DFT-r2SCAN gives Bi2Hf25Zr13Ge12O104 (space group I-4, tetragonal) an E_f of -3.21 eV atom⁻¹. DFT-r2SCAN gives Zr6N5 (space group C2/m, monoclinic) a bulk modulus of 226 GPa.